DFT results

formula	symmetry	theory	result
LiCdInCl6	P-31c	r2SCAN	average atomic basin volume of lithium from Bader analysis 3.6 Å3; average atomic basin volume of cadmium from Bader analysis 16.3 Å3; average atomic basin volume of indium from Bader analysis 13.6 Å3; average atomic basin volume of chlorine from Bader analysis 28.8 Å3
YGeBi	Cmcm	r2SCAN+rVV10	resistivity–mean free path product along the worst axis 57.7 ×10⁻¹⁶ Ω m²
RbMnSe2	I-4m2	r2SCAN+rVV10	optical absorption per unit volume of a small spherical particle in water between 400 and 700 nm 4.0 μm²/μm³; optical absorption per unit volume of a small spherical particle in water between 700 and 1350 nm 22 μm²/μm³
CaRu4B4	P4_2/n	r2SCAN	elastic constant C16 2.6 GPa
LiPd	P-6m2	r2SCAN	mean atoms-in-molecules (AIM) charge on Li 0.85 e; mean atoms-in-molecules (AIM) charge on Pd -0.85 e
ZnSnP4O12	C2/c	r2SCAN	elastic constant C44 23.3 GPa; elastic constant C55 37.7 GPa; elastic constant C66 26.4 GPa; elastic constant C15 -3.9 GPa; elastic constant C25 -9.3 GPa; elastic constant C35 3.2 GPa
Ca4InN	Cmcm	r2SCAN+rVV10	average atomic basin volume of calcium from Bader analysis 17.0 Å3; average atomic basin volume of indium from Bader analysis 68.6 Å3; average atomic basin volume of nitrogen from Bader analysis 21.2 Å3
Ba2CuZrS5	Cmc2_1	r2SCAN+rVV10	average atomic basin volume of barium from Bader analysis 25.1 Å3; average atomic basin volume of copper from Bader analysis 13.3 Å3; average atomic basin volume of zirconium from Bader analysis 12.8 Å3; average atomic basin volume of sulfur from Bader analysis 28.4 Å3
La5Ga3	P4/ncc	r2SCAN	mean atoms-in-molecules (AIM) charge on La 1.00 e; mean atoms-in-molecules (AIM) charge on Ga -1.66 e
Tl2FeCrF6	I4/mmm	HSE06	theoretical minimum direct band gap 2.72 eV; theoretical SOC-corrected band gap 2.57 eV
Mg5PdAg4	P4/mmm	r2SCAN	dip position in the reflection spectrum 600 nm; reflectivity at the dip 70 %
NdNi2Bi2	P4/nmm	r2SCAN	real part of the relative permittivity at 633 nm -1.2; Im(ε) at 633 nm 19
Ta5Nb	Cmmm	r2SCAN	width of the hyperbolic region 0.00 eV; mean imaginary part of the interband dielectric function from 800 to 2500 nm 7.7
Ba2Mg6Zn3	P-62m	r2SCAN	width of the hyperbolic region 0.00 eV; mean imaginary part of the interband dielectric function from 800 to 2500 nm 43
Rb2AsP2	Fmmm	r2SCAN+rVV10	nearest-neighbour spacing d(P–P) 2.15 angstrom; distance between the nearest arsenic and phosphorus atoms 2.28 angstrom; distance between the nearest rubidium and phosphorus atoms 3.50 angstrom
La2Pt	Pnma	r2SCAN	resistivity–mean free path product along the worst axis 30.5 ×10⁻¹⁶ Ω m²